Calculated properties

| crystal | space group | functional | magnetoelastic coupling \|b\| in PBE [MJ/m³] |
|---|---|---|---|
| L12 Fe3Ga | Pm-3m | GGA-PBE | 17.20 |